{"formula": "Be-doped tetragonal (P42/nmc) Hf0.5Zr0.5O2 with Be on 3.12% of cation sites and compensating vacancies on 1.56% of O sites", "case": "Zr16Hf15BeO63 SQS supercell, one configuration, matched to the polar phase's (111) plane at 0% biaxial strain, own lowest-energy orientation", "xc": "DFT-r2SCAN", "remark": "the same calculation in r2SCAN+rVV10 missed its lab check; the tetragonal cell is distorted, and is tetragonal only on average", "direction-averaged clamped-strain static permittivity": 60.0, "clamped out-of-plane static dielectric constant, with the fourfold axis tilted about 55° from the normal": 43.2, "lowest principal low-frequency permittivity at constant strain, electronic plus ionic": 20.3, "middle principal static relative permittivity at fixed strain": 49.1, "ε_max^S (static, largest principal value)": 110.5}
{"formula": "polar orthorhombic (Pca2_1) ZrO2, Al on 3.12% of cation sites, Y on 3.12% of cation sites, compensating O vacancies on 1.56% of O sites", "case": "stress-free, Zr30AlYO63 SQS supercell, one configuration", "xc": "DFT-r2SCAN", "direction-averaged clamped-strain static permittivity": 26.1, "εaa(0) at fixed strain, a being the long axis": 21.0, "strain-clamped static dielectric constant εbb": 27.8, "static relative permittivity εr along the polar c-axis at constant strain": 29.6}
{"formula": "polar orthorhombic (Pca21) ZrO2 with Si on 6.25% of the cation sites", "case": "stress-free, one quasi-random Zr30Si2O64 cell", "xc": "DFT-HSE06", "remark": "the polar phase is strongly distorted", "direction-averaged clamped-strain static permittivity": 26.8, "εaa(0) at fixed strain, a being the long axis": 19.8, "strain-clamped static dielectric constant εbb": 29.4, "static relative permittivity εr along the polar c-axis at constant strain": 31.2}
{"formula": "P21/c HfO2 with 12.5% of the cations replaced by La and 12.5% by Ta", "case": "stress-free, Hf24La4Ta4O64 SQS supercell, one configuration", "xc": "DFT-PBEsol", "direction-averaged clamped-strain static permittivity": 21.1, "lowest principal low-frequency permittivity at constant strain, electronic plus ionic": 16.8, "middle principal static relative permittivity at fixed strain": 22.0, "ε_max^S (static, largest principal value)": 24.6}
{"formula": "Al-doped polar orthorhombic (Pca2_1) ZrO2 with Al on 6.25% of cation sites, compensating vacancies on 1.56% and uncompensated vacancies on 3.12% of the O sites", "case": "stress-free, Zr30Al2O61 SQS supercell, one configuration", "xc": "DFT-HSE06", "remark": "not checked against measurements", "direction-averaged clamped-strain static permittivity": 25.0, "mean optical dielectric constant": 4.94, "εaa(0) at fixed strain, a being the long axis": 20.8, "strain-clamped static dielectric constant εbb": 26.8, "static relative permittivity εr along the polar c-axis at constant strain": 27.5}
{"formula": "tetragonal P42/nmc ZrO2 with Y and Nb substituting 12.5% and 12.5% of the cations, respectively", "case": "stress-free, Zr24Y4Nb4O64 SQS supercell, one configuration", "xc": "DFT (LDA)", "remark": "the same calculation in r2SCAN+rVV10 missed its lab check", "direction-averaged clamped-strain static permittivity": 36.0, "lowest principal low-frequency permittivity at constant strain, electronic plus ionic": 25.4, "middle principal static relative permittivity at fixed strain": 37.2, "ε_max^S (static, largest principal value)": 45.4}
{"formula": "8-formula-unit CaTiO3 perovskite supercell with 1 Zr substituted for Ti", "case": "stress-free, space group P1, pseudocubic axes a ≤ b ≤ c, single domain at 0 K and fixed strain", "xc": "DFT-PBEsol", "remark": "the same calculation in r2SCAN+rVV10 missed its lab check; the cell is polar, so this may be a frozen ferroelectric's response; r2SCAN+rVV10 overestimates undoped CaTiO3's permittivity", "⟨εs⟩": 132, "static εr (E ∥ a)": 148, "static relative permittivity along the b axis": 128, "c-axis static κ": 121}
{"formula": "In-substituted m-phase HfO2 (P21/c) with an In cation fraction of 18.8% and a compensating O-vacancy fraction of 4.69%", "case": "stress-free, Hf26In6O61 SQS supercell, one configuration", "xc": "r2SCAN+rVV10", "direction-averaged clamped-strain static permittivity": 16.1, "lowest principal low-frequency permittivity at constant strain, electronic plus ionic": 13.8, "middle principal static relative permittivity at fixed strain": 16.7, "ε_max^S (static, largest principal value)": 17.8}
{"formula": "polar orthorhombic (Pca2_1) HfO2, Gd on 6.25% of cation sites, Sc on 6.25% of cation sites, compensating O vacancies on 3.12% of O sites", "case": "stress-free, Hf28Gd2Sc2O62 SQS supercell, one configuration", "xc": "DFT (LDA)", "direction-averaged clamped-strain static permittivity": 21.5, "εaa(0) at fixed strain, a being the long axis": 19.2, "strain-clamped static dielectric constant εbb": 22.3, "static relative permittivity εr along the polar c-axis at constant strain": 22.9}
{"formula": "Y-substituted CaTiO3 perovskite (2 Y replacing Ti, 1 O vacancy, 8-f.u. cell)", "case": "stress-free P1 cell, most stable ordering found, pseudocubic frame with a ≤ b ≤ c, single-domain state at 0 K, strain held fixed", "xc": "DFT (LDA)", "remark": "the same calculation in r2SCAN+rVV10 missed its lab check; the cell is polar, so this may be a frozen ferroelectric's response; r2SCAN+rVV10 overestimates undoped CaTiO3's permittivity", "⟨εs⟩": 35.2, "static εr (E ∥ a)": 37.6, "static relative permittivity along the b axis": 45.6, "c-axis static κ": 22.4}
{"formula": "Y-substituted m-phase ZrO2 (P21/c) with an Y cation fraction of 12.5% and a compensating O-vacancy fraction of 3.12%", "case": "stress-free, Zr28Y4O62 SQS supercell, one configuration", "xc": "DFT-r2SCAN", "direction-averaged clamped-strain static permittivity": 19.8, "mean optical dielectric constant": 4.68, "lowest principal low-frequency permittivity at constant strain, electronic plus ionic": 17.1, "middle principal static relative permittivity at fixed strain": 20.3, "ε_max^S (static, largest principal value)": 21.9}
{"formula": "Sb-doped tetragonal (P42/nmc) ZrO2 with Sb on 18.8% of cation sites and compensating vacancies on 4.69% of O sites", "case": "stress-free, Zr26Sb6O61 SQS supercell, one configuration", "xc": "DFT-HSE06", "remark": "the same calculation in r2SCAN+rVV10 missed its lab check; the tetragonal cell is distorted, and is tetragonal only on average", "direction-averaged clamped-strain static permittivity": 30.5, "lowest principal low-frequency permittivity at constant strain, electronic plus ionic": 24.1, "middle principal static relative permittivity at fixed strain": 32.4, "ε_max^S (static, largest principal value)": 35.1}
{"formula": "tetragonal (P42/nmc) Hf0.5Zr0.5O2 with Gd on 12.5% of the cation sites and compensating vacancies on 3.12% of the O sites", "case": "clamped to the polar phase's (111) plane at 0% biaxial strain, in its own lowest orientation, one quasi-random Hf14Zr14Gd4O62 cell", "xc": "DFT-PBEsol", "remark": "the same calculation in r2SCAN+rVV10 missed its lab check; the tetragonal cell is distorted, and is tetragonal only on average; nearer to cubic than to tetragonal", "direction-averaged clamped-strain static permittivity": 33.0, "clamped out-of-plane static dielectric constant, with the fourfold axis tilted about 55° from the normal": 28.6, "lowest principal low-frequency permittivity at constant strain, electronic plus ionic": 27.9, "middle principal static relative permittivity at fixed strain": 33.4, "ε_max^S (static, largest principal value)": 37.8}
{"formula": "tetragonal P42/nmc Hf0.5Zr0.5O2 with La and P substituting 6.25% and 6.25% of the cations, respectively", "case": "stress-free, Hf14Zr14La2P2O64 SQS supercell, one configuration", "xc": "r2SCAN+rVV10", "remark": "this method missed its lab check; the tetragonal cell is distorted, and is tetragonal only on average; the cell is held, and may deform if free", "direction-averaged clamped-strain static permittivity": 45.1, "lowest principal low-frequency permittivity at constant strain, electronic plus ionic": 24.4, "middle principal static relative permittivity at fixed strain": 47.6, "ε_max^S (static, largest principal value)": 63.2}
{"formula": "Yb-doped tetragonal (P42/nmc) Hf0.5Zr0.5O2 with Yb on 18.8% of cation sites and compensating vacancies on 4.69% of O sites", "case": "stress-free, Hf13Zr13Yb6O61 SQS supercell, one configuration", "xc": "r2SCAN+rVV10", "remark": "this method missed its lab check; nearer to cubic than to tetragonal", "direction-averaged clamped-strain static permittivity": 31.3, "lowest principal low-frequency permittivity at constant strain, electronic plus ionic": 27.0, "middle principal static relative permittivity at fixed strain": 29.6, "ε_max^S (static, largest principal value)": 37.2}
{"formula": "m-Hf0.75Zr0.25O2 (space group P21/c) with uncompensated oxygen vacancies at 1.56% of oxygen sites", "case": "stress-free, Hf24Zr8O63 SQS supercell, one configuration", "xc": "DFT-HSE06", "remark": "not checked against measurements", "direction-averaged clamped-strain static permittivity": 17.4, "mean optical dielectric constant": 4.47, "lowest principal low-frequency permittivity at constant strain, electronic plus ionic": 14.6, "middle principal static relative permittivity at fixed strain": 17.8, "ε_max^S (static, largest principal value)": 19.8}